DFT results

Q: What does HISS give for tetragonal LaIr2GaGe (100) in P4/nmm, No. 129 (8.4-Å-thick slab)?
A: The D(E) averaged from about 0.2 eV below to about 0.2 eV above EF is 0.364 states/eV per atom.

Task: estimate the rev-vdW-DF2 result for hexagonal Sc2Zn3Al (10-10) in P6_3/mmc, No. 194 (13.6-Å-thick slab) (remark: doubtful: it includes the strain energy of another functional's geometry).
Answer: surface energy 1.49 J m-2

Task: estimate the r2SCAN+SOC result for Cd at the Al position in monoclinic Sc3Pt2Al in C2/m, No. 12 (1/6 substitution) (remark: doubtful: it includes the strain energy of another functional's geometry).
Answer: ΔE_sub 0.52 eV

Task: estimate the DFT-HSE06 result for Bi substituting for Ti in NiCr2TiO6 in R3 (1 in 4) (remark: doubtful).
Answer: calculated widest band gap in the vicinity of the Fermi level 1.547 eV

Q: What does PET-OMat-S (machine-learned potential) give for hexagonal Ti2Cu3Si (10-10) in P6_3/mmc, No. 194 (4.2-Å-thick slab)?
A: The surface energy is 1.86 J m-2.

Q: What does DFT (LDA) give for monoclinic CoNiAgSb4 in C2/m, No. 12?
A: The D(E) averaged from about 0.4 eV below to about 0.4 eV above EF is 0.546 states/eV per atom.

Task: estimate the DFT-HSE06 result for a neutral Ir self-interstitial in rhombohedral Mg2IrInO6 in R3, No. 146 (40-atom host supercell) (remark: not the ground state).
Answer: calculated widest band gap in the vicinity of the Fermi level 1.021 eV, calculated HOMO-LUMO gap 0.830 eV, total magnetic moment per cell 3 μ_B and largest single-site spin moment (m_max) 0.590 μ_B

Task: estimate the DFT-r2SCAN result for the neutral Cs vacancy (4-fold site) in rhombohedral Cs4ZnAs2 in R-3m, No. 166 (28-atom host supercell).
Answer: average outward movement of the atoms coordinating the defect site 0.191 Å and max. displacement of host atoms 0.392 Å

Q: What does DFT-PBEsol give for the (110) surface of K2PuCl6 in C2/m (17.6 Å film)?
A: The mean nearest-neighbour distance is 2.695 Å, the film thickness t from the outermost nuclear positions is 14.71 Å and the separation of the closest pair of atoms is 2.562 Å.

Task: estimate the optB88-vdW result for the neutral O vacancy (site 3 of 8) in monoclinic ScAlNb2O8 in Cm, No. 8 (36-atom host supercell).
Answer: total magnetic moment per cell 1.999 μ_B and largest single-site spin moment (m_max) 1.098 μ_B

Task: estimate the DFT-PBEsol result for a thin film exposing the (100) face of YIr2P2 (about 8 Å thick, orientation given in the ordered crystal's axes, with cobalt in place of the outermost iridium).
Answer: mean nearest-neighbour distance 2.403 Å, vertical height h between the lowest and highest atoms 6.489 Å and minimum distance d_min from a substitution site to any atom in the rest of the slab 2.126 Å

Q: What does PET-OMAD-S (machine-learned potential) give for monoclinic Cd4Pt4Si3Ge in Pm, No. 6 (remark: doubtful: it relaxed to a cell whose proportions differ from the given one's by over 8%)?
A: The S-wave velocity of the polycrystalline material is 1.583 km s⁻¹ and the ΘD (elastic) is 208.6 K.

Q: What does r2SCAN+rVV10 give for tetragonal La2Ni2Sn (100) in P4/mbm, No. 127 (7.5-Å-thick slab)?
A: The E_vac − EF is 2.56 eV.

Task: estimate the HISS result for CsInBr3 in Fm-3m.
Answer: calculated direct band gap 2.559 eV

Q: What does DFT-PBEsol give for orthorhombic V5Ni in Cmmm, No. 65?
A: The formation enthalpy is -0.07 eV per atom.

Q: What does DFT-HSE06 give for orthorhombic Mo10B5C in F222, No. 22 (two solute atoms far from each other)?
A: The D(E) averaged from about 0.4 eV below to about 0.4 eV above EF is 0.443 states/eV per atom.